Computed values

the reaction Ti(N(CH3)2)2Cl2(g) + 2 SiHCl3(g) + 2 H2(g) → TiSi2(s) + 2 CH3NCH2(g) + 8 HCl(g); RPBE//rev-vdW-DF2 (remark: this method missed its lab check, putting depositions too far uphill); electronic reaction energy 8.31 eV; reaction free energy with each gas at 1 bar (200 °C) 4.66 eV; reaction free energy with each gas at 1 bar (300 °C) 3.98 eV; reaction free energy with each gas at 1 bar (400 °C) 3.30 eV